Computed values

| compound | functional | lattice energy relative to the quartz form [kJ/mol per T] |
|---|---|---|
| FER-type SiO2 at 261 K and 6 bar | PBE-D3(BJ) | 10.3 |